DFT results

HSE06 hybrid DFT predicts that Cu_i× in Ga6NP5 (#21) (24-atom cell, from the pure elements) (remark: doubtful: it includes the strain energy of another functional's geometry) has an E_f of 2.1 eV.

OFR2 gives V_Sc× in intermetallic ScZrRu2 (#225) (32-atom cell, from the pure elements) (remark: doubtful: it includes the strain energy of another functional's geometry) an E_f of 5.2 eV.

HISS gives Bi_i× in iron bismuth fluoride FeBi2F8 (#12) (33-atom cell) (remark: doubtful) a calculated max. energy gap near E_F of 1.372 eV.

vdW-DF-C09 predicts that intermetallic Sc3Pd2NiSn3 (#189) has a mean density of states in a window of roughly ±0.4 eV centred on E_F of 0.401 states/eV per atom.